First-principles data

According to r2SCAN, the coincidence interface of Ru(0001) with bcc Ta(110) (CSL-type match of 6:5 surface cells, in-plane rotation 19.5°, Ta strain 0.2% and -1.8%) (remark: an idealized interface) has a lowest formation energy of an interfacial Ru vacancy (against bulk Ru) of 2.33 eV and a lowest formation energy of an interfacial Ru interstitial (against bulk Ru) of 2.74 eV.

According to RPA@r²SCAN on r²SCAN+rVV10 geometries, rock salt GaN (cell relaxed to zero stress) (remark: the same calculation in r2SCAN+rVV10 missed its lab check) has a ΔE relative to wurtzite of 882.7 meV per formula unit.

According to HSE06 on r²SCAN geometries, an O atom (bonded to 5 In at 2.18 to 2.41 Å) in amorphous In-Zn-O with In:Zn = 5:1 (no defects, quench #1) (remark: such values missed their lab check; a learned potential made the glass) has a nuclear quadrupole coupling constant C_Q of ¹⁷O of 2.32 MHz.

According to scalar-relativistic r²SCAN, a neutral H atom interacting with a neutral I atom in vacuum (lowest electronic state found, positive when I carries the partial positive charge) has a dipole moment at a separation of 0.05 Å of -0.12 D, a dipole moment at a separation of 0.07 Å of -0.06 D, a dipole moment at a separation of 0.1 Å of -0.04 D, a dipole moment at a separation of 0.125 Å of -0.06 D, a dipole moment at a separation of 0.15 Å of -0.06 D and a dipole moment at a separation of 0.2 Å of -0.05 D.

According to r2SCAN, w-GaN:Lu with Lu at 16.7% of cation sites ((0001) film, biaxial strain ε = -1%, one quasi-random cation arrangement in a Ga₄₀Lu₈N₄₈ cell) (remark: not checked against measurements) has an a-axis length of 3.240 Å and a lattice parameter c of 5.282 Å.

According to r2SCAN, an In atom (neighbours O at 2.16, 2.17, 2.23, 2.25 and 2.34 Å; H at 1.84 Å; nearest metal Ga at 3.19 Å; 1.84 Å from the defect) at interstitial H (charge -1; as H on metal; nearest metals In at 1.8 Å, In at 1.9 Å, Ga at 2.7 Å, Ga at 3.2 Å and In at 3.4 Å) in amorphous 2:2:1 indium-gallium-zinc oxide (remark: such values missed their lab check, which had only other elements; a learned potential made the glass; usually not the lowest form at this charge; the sign means little, as η is near 1) has a quadrupole coupling constant C_Q of ¹¹⁵In of -180 MHz and an EFG asymmetry parameter η of 0.93.

At the r2SCAN level, an O atom (bonded to 1 In and 2 Ga; 3.76 Å from the defect) at an O vacancy holding two H (charge +2; as one H on metal and a hydroxyl; the missing O was bonded to 3 Ga; nearest metals Ga at 2.0 Å, Ga at 2.2 Å, Ga at 2.6 Å, Ga at 3.2 Å and Ga at 3.4 Å) in amorphous In-Ga-O with In:Ga = 1:5 (remark: not checked against measurements; a learned potential made the glass; without the cell's charged background, about 0.2 eV higher per unit of positive charge; with the core hole its sign may differ) shows an initial-state chemical shift of the O 1s binding energy from its mean in the defect-free film of -0.31 eV and an initial-state contribution to the O 1s binding energy shift, referenced to the same atom with no defect present of -0.07 eV.

According to scalar-relativistic r²SCAN, a neutral Fe atom interacting with a neutral I atom in vacuum (lowest-energy spin-unrestricted solution found) has a N_α − N_β at R = 0.3 Å of 1, a N_α − N_β at R = 0.35 Å of 5, a N_α − N_β at R = 0.4 Å of 1, a N_α − N_β at R = 0.45 Å of 1, a N_α − N_β at R = 0.5 Å of 1 and a N_α − N_β at R = 0.6 Å of 1.

According to RPBE//rev-vdW-DF2, Cl atom transfer from adsorbed RuCl₄ to the Al-terminated RuAl(100) surface, leaving RuCl₃* (remark: this method puts whole depositions too far uphill; a bond is so stretched that an adsorbate may be little more than its pieces) has a reaction energy for separately adsorbed reactants and products of -0.48 eV.

According to rev-vdW-DF2, CHC on O-precovered Rh(211) (5.6 O/nm²) (1.07 nm² surface supercell) (remark: the search may have missed a lower arrangement of the layer) has a minimum adsorbate–surface C–Rh distance of 1.99 Å, a d(C–C) in the adsorbate of 1.40 Å and a d_C–H of the adsorbed species of 1.10 Å.

At the r2SCAN level, the antiphase boundary on (112) in BP (F-43m) (mean of two inequivalent boundaries) (remark: not checked against measurements) shows a fault energy per unit area of 1032 mJ/m².

At the LDA level, defective WZ AlN ([V_cation] = 4.17% of cation sites, [V_N] = 4.17% of N sites, mutually compensating) (single-domain configuration, supercell of Al₄₆N₄₆, σ_ij = 0 for all components) shows a stiffness coefficient C11 of 338 GPa, a stiffness coefficient C12 of 133 GPa, a stiffness coefficient C13 of 100 GPa, a stiffness coefficient C33 of 292 GPa and a stiffness coefficient C44 of 99 GPa.

According to transition-state theory on rev-vdW-DF2//r²SCAN+rVV10, the reaction [C2H5O]* + MoF6 → F* + [C2H5O]MoF5 at a full inhibitor layer of ethanol (bound by EtOH + OH* → C2H5O* + H2O; 3.4 per nm²), less one molecule per cell, on a-SiO₂ slab with 4.1 surface OH per nm² (10 Pa gas pressure, 1.45 nm² cell) (remark: not checked against measurements; one patch of a glass that a learned potential made; the slab has a lower form; with estimated vibrations) has a log10(net TOF / s⁻¹) at 250 °C, without competing reactions of -10.8, a log10(net TOF / s⁻¹) at 400 °C, without competing reactions of -8.6 and a log10(net TOF / s⁻¹) at 550 °C, without competing reactions of -7.2.

At the r²SCAN+rVV10//rev-vdW-DF2 level, the reaction cyclo[C(CH(CH3)2)CHCHC(CH3)(O)CHCH]* + O* → cyclo[C(CH(CH3)2)CHCC(CH3)(O)CHCH]* + OH* on Ru(10-15) (remark: the same calculation in rev-vdW-DF2 missed its lab check; a much lower path may exist) shows an activation energy relative to the separately adsorbed reactants of 1.77 eV.

At the ωB97M-V//ωB97X-D3(BJ) level, the gas-phase dissociative ionization e⁻ + ZnMe(OCH2CF3) → ZnMe⁺ + OCH2CF3 + 2 e⁻ (remark: not checked against measurements) shows a thermochemical threshold at 0 K of 11.24 eV.

At the harmonic transition-state theory on rev-vdW-DF2 level, the reaction Co(CO)4* → Co(CO)3* + CO* on Si-terminated CoSi2(111) precovered with 16.1 Si per nm² (1.12 nm² cell) (remark: this method missed its lab check on clean surfaces' barriers; the barrier may be too high, as the path starts above the reactants' lowest state) shows a base-10 logarithm of the forward reaction rate constant in s⁻¹ at 200 °C of 5.3, a base-10 logarithm of the forward reaction rate constant in s⁻¹ at 300 °C of 6.6, a base-10 logarithm of the forward reaction rate constant in s⁻¹ at 400 °C of 7.5, a lg(k_rev/s⁻¹) at 300 °C, site-normalised, unit coverages of 12.1 and a log10 of the reactive sticking coefficient at 300 °C of 0.0.